Calculated properties

compound  symmetry  case  method  remark  result
Al4Sb3As  P-43m  vanadium (V, which isn't a vacancy) on Al's site, an ordered alloy  DD-RSH-CAM  this method missed its lab check on levels  full width at half maximum of the emission band at room temperature for electron capture at charge 0 0.24 eV
HfO2  Pca21  Sc on Hf's site next to Si on Hf's site, in its lowest form at each charge  r2SCAN meta-GGA  the supercell may bias an open shell's anisotropy; not checked against measurements  lowest principal value of the force dipole tensor at defect charge q = -2, Fermi level at the top of the valence band (positive when it dilates the crystal) 2.6 eV; middle principal elastic dipole moment at charge -2, Fermi level at VBM (sign convention: positive expands the crystal) 7.0 eV; elastic dipole tensor, max. principal value (q = -2, EF at VBM, > 0 for expansion) 10.3 eV
Mo5Si3 thermal ALD with alternating MoO2Br2 and SiH4 pulses, MoO2Br2 first, on Si-terminated Mo5Si3(110)  -  doses: 10 Pa for 2 s then 100 Pa for 10 s, with 5 s purges  a mean-field microkinetic model on r²SCAN+rVV10//rev-vdW-DF2 (worse than guessing on published processes)  this model missed its lab check; some by-products' volatility is assumed; saturation is unsure, as dense layers rebuild the surface; no growth of Mo5Si3, with solid SiO2 favoured; that may be false, as this functional puts deposition too far uphill; not yet steady  net GPC (Mo, 200 °C) 0.00 atoms/nm²; net GPC (Si, 200 °C) 0.00 atoms/nm²
adsorbate-free Cu(100)  -  C atom (in CO; bonded to O, and to 4 Cu of the surface) of the adsorbed product of the step CoCp(CO)2 → Co(C5H5)(CO)* + CO*, coverage = 0.99/nm2  r²SCAN ΔSCF on r²SCAN+rVV10 geometries  not checked against measurements; the product may have lower forms  C 1s CLS (ref. C bonded to O and Co in gaseous Co(C5H5)(CO)2, work function of the adsorbate-free surface added) -2.74 eV; initial-state part of the C 1s shift (relative to C bonded to O and Co in gaseous CoCp(CO)2, after adding the adsorbate-free surface's work function) 0.76 eV; final-state (screening) part of the C 1s shift (relative to C bonded to O and Co in gaseous CoCp(CO)2, after adding the adsorbate-free surface's work function) -3.50 eV